First-principles data

orthorhombic HfFeAl (Imma) by r²SCAN -> site moments (Hf) -0.42 μB, site moments (Fe) 2.31 μB, site moments (Al) -0.04 μB
orthorhombic chromic arsenate (Cmmm) by r²SCAN+U -> distance to the next valence band of its spin 0.60 eV
tetragonal zirconium(IV) fluoride (I41/amd) by HSE06 -> calculated band gap 8.1 eV
monoclinic Ge3As2P (C2/m) by r²SCAN+rVV10 -> mean electron effective mass 0.40 m_e
orthorhombic Ba2ScSnTe5 (Cmc21) by r²SCAN+rVV10 -> electrons per atom (filled shells, Ba 5p) 6.0, band centre from the Fermi level (filled shells, Ba 5p) -13.82 eV, electrons per atom (filled shells, Sc 3d) 1.6, band centre from the Fermi level (filled shells, Sc 3d) -2.56 eV, electrons per atom (filled shells, Sn 5s) 1.7, band centre from the Fermi level (filled shells, Sn 5s) -7.10 eV
tetragonal Ru4PdAl5 (P4/mmm) by r²SCAN -> mean Bader charge (Ru) -2.18 e, mean Bader charge (Pd) -1.46 e, mean Bader charge (Al) 2.04 e
tetragonal SrScPt2Cu (I-4m2) by r²SCAN -> mean Bader charge (Sr) 1.39 e, mean Bader charge (Sc) 1.61 e, mean Bader charge (Pt) -1.42 e, mean Bader charge (Cu) -0.16 e
orthorhombic PtGeTe (Pbca) by r²SCAN -> mean Bader basin volume (Pt) 21.8 Å³, mean Bader basin volume (Ge) 16.2 Å³, mean Bader basin volume (Te) 25.8 Å³